First-principles data

- antifluorite dicalcium germanide, (001) biaxial strain, ε = -1.5%: HSE06 hybrid DFT calculated Eg^dir 0.967 eV
- B1 In2 N2 P1 [Imm2]: PET-OMat-S (machine-learned potential) volume per atom 14.5 Å^3/atom
- Fe5 Ga1 [C2/m], +2.4% strain along the [010] axis, no transverse cell relaxation: DFT (PBEsol) net magnetization 1.85 Bohr magnetons per atom
- W2B [I4/mcm], +3% uniaxial strain along [100]: r2SCAN meta-GGA (remark: without LO-TO splitting) top zone-centre optical mode 583 cm-1
- Cd1 Mg1 S3 Sn1 [P3m1], (11-20) biaxial strain, ε = -0.5%: HSE06 hybrid DFT calculated electronic band gap 1.18 eV
- K2CaSn2S4 [C2/m], +1.2% biaxial strain in the (100) plane: r2SCAN0+SOC calculated electronic band gap 2.32 eV
- Ir1 La1 Pd1 Y1 [F-43m]: PET-OMat-S (machine-learned potential) wavenumber of the lowest-lying optical phonon at the Brillouin zone centre (negative if imaginary) 56.13 cm-1
- Pt1 Ti2 V1 [P4/mmm]: HSE06 hybrid DFT wavenumber of the lowest-lying optical phonon at the Brillouin zone centre (negative if imaginary) 144.2 cm-1
- RbInTe2 [I4/mcm]: M05-2X calculated Eg^dir 4.698 eV
- Br1 I3 O4 Y4 [Cm]: rVV10 hole eff. mass (directional harmonic avg.) 0.648 m_0, Hill-averaged shear modulus GH 19.44 GPa, polycrystalline Young's modulus (Hill) 50.21 GPa, largest normal-mode wavenumber at the simulation cell's Brillouin-zone center 486.0 cm-1, YOBr–YOI mixing energy (R-3m endmembers as reference) 0.854 meV per atom, Hill-averaged Poisson ratio 0.291
- KIrS2 [R3m], +1.5% uniaxial strain along [0001]: DFT-LDA total energy per atom referenced to zero strain 1.148 meV per atom, longitudinal stress in uniaxial tension (+) or compression (−) 1.287 GPa
- niobium mononitride [I4_1md], biaxially strained by +2.4% in the (001) plane, cell otherwise fixed: CHGNet 0.3.0+D3(BJ) (machine-learned potential) total energy per atom referenced to zero strain 34.73 meV per atom, average in-plane normal stress (+ tensile, − compressive) 19.04 GPa